DFT results

formula	symmetry	functional	G [GPa]	E-modulus [GPa]
FeTaSi	#62	r²SCAN+rVV10	116	293
PdZrGe	#62	r²SCAN	83	212
ZnMgS2	#122	r²SCAN+rVV10	26	70
InSc3S6	#146	r²SCAN+rVV10	35	92
post-perovskite RhCaO3	-	PBEsol	82	213
HfNi4As2	P42/mnm	r²SCAN	65	175
LiGdO2	Pnma	r²SCAN	57	147
Sr7CuTi6Ir2O24	Cm	r²SCAN	89	226